Simulation summary

compound	space group	method	film's extinction coefficient k at 248 nm	film's refractive index n at 248 nm
Gd5Ni2Sb	I4/mcm	r2SCAN+rVV10, with independent particles	2.06	1.75